AlTe (R3̄m, no. 166); r2SCAN + spin-orbit coupling; r2SCAN-calculated gap including spin-orbit effects: 1.21 eV